tetragonal Sn2Mn2Ba (I4/mmm)
functional: r2SCAN
mean Bader charge (Ba): 1.26 e
mean Bader charge (Mn): 0.42 e
mean Bader charge (Sn): -1.05 e

monoclinic VAcCsS4 (P21/m)
functional: r2SCAN+rVV10
mean Bader charge (Cs): 0.83 e
mean Bader charge (Ac): 2.09 e
mean Bader charge (V): 1.53 e
mean Bader charge (S): -1.11 e